First-principles data

| Formula | Symmetry | Case | Theory | Remark | Result |
|---|---|---|---|---|---|
| IrAsS4 | C2/m | free holes | HSE06 + SOC | - | maximum S²σ/τ at 300 K 44 ×10¹⁰ W/(m K² s); maximum S²σ/τ at 600 K 83 ×10¹⁰ W/(m K² s); maximum S²σ/τ at 900 K 100 ×10¹⁰ W/(m K² s) |
| hematite (Fe2O3) | - | O 1s photoelectron line | HSE06 hybrid DFT | - | binding energy with respect to the top of the valence band 526.85 eV |
| Rb2CoF4 | I4/mmm | - | r2SCAN+U and HSE06 | - | low-frequency dielectric constant 5.9 |
| ordered AgGa0.5Al0.5O2 | I-4 | - | r2SCAN meta-GGA | signs depend on the cell's orientation | piezoelectric constant e14 0.42 C/m2; piezoelectric constant e15 0.01 C/m2; piezoelectric constant e31 -0.18 C/m2; piezoelectric constant e36 0.15 C/m2 |
| YAu2(SO4)4 | C2/m | temperature: 300 K | r2SCAN meta-GGA | - | wavenumber below which vibrational modes carry 50% of the heat current 47 1/cm; wavenumber below which vibrational modes carry 90% of the heat current 213 1/cm |
| EuSnF7 | P21 | - | r2SCAN and HSE06 | - | max. longitudinal piezo coefficient e 0.33 C/m2 |
| Ba3Mg2Cu2P4 | P-3m1 | - | HSE06 + SOC | - | undoped Seebeck coefficient at 600 K in the density-of-states scattering model 520 uV/K; undoped Seebeck coefficient at 900 K in the density-of-states scattering model 368 uV/K |
| TlBiS2 | R-3m | - | r2SCAN + SOC | The undoped crystal's own electrons and holes change the coefficient by 10 μV/K or more up to 10¹⁸ per cm³ at 300 K, up to 10¹⁹ at 600 K and up to 10¹⁹ at 900 K, and the second set's often at heavier doping and lower temperature too. Those values, of which some even have their sign reversed, hang on the gap, and on giving electrons and holes the same relaxation time. r2SCAN usually makes a gap too narrow. HSE06 gives these bands a gap of 0.27 eV | intrinsic carrier concentration at 300 K 1e+17 cm^-3; intrinsic carrier concentration at 600 K 1.4e+18 cm^-3; intrinsic carrier concentration at 900 K 6.1e+18 cm^-3 |
| K2Ge(IO3)6 | R-3 | temperature: 300 K | r2SCAN meta-GGA | - | cutoff frequency for 50% of the phonon heat transport in 100 nm grains 44 1/cm; cutoff frequency for 90% of the phonon heat transport in 100 nm grains 197 1/cm |
| Sn2TeSe6 | C2/m | - | HSE06 + SOC | - | undoped σ/τ along the least conducting axis at 300 K 2e-05 ×10¹⁸ per Ω m s; undoped σ/τ along the least conducting axis at 600 K 0.017 ×10¹⁸ per Ω m s; undoped σ/τ along the least conducting axis at 900 K 0.21 ×10¹⁸ per Ω m s |
| Sr2IrNbO6 | C2/m | - | r2SCAN meta-GGA | has imaginary modes | minimum phonon frequency (negative if imaginary) -47 1/cm; max. phonon frequency 829 1/cm |
| SrAlSiN3 | P21 | temperature: 600 K | r2SCAN meta-GGA | - | cutoff frequency for 50% of the phonon heat transport in 100 nm grains 108 1/cm; cutoff frequency for 90% of the phonon heat transport in 100 nm grains 512 1/cm |